Within r2SCAN+rVV10, a neutral Se atom on Ge's site in H/Ge(110) (surface cell area 1.36 nm²) (remark: this method missed its lab check) is found to have a ΔE_seg from layer 6 to layer 3, negative when the atom prefers layer 3 of 0.03 eV and a segregation energy from the sixth to the fourth atomic layer, negative if favourable of -0.01 eV. A neutral As atom on N's site in AlN(101̄0) surface without adsorbates (surface cell area 1.23 nm²) was studied in ωB97M-V//r2SCAN+rVV10 (remark: r2SCAN+rVV10 missed its lab check; includes a rearrangement of the surface), where its ΔE_seg from layer 6 to layer 3, negative when the atom prefers layer 3 equals -0.54 eV.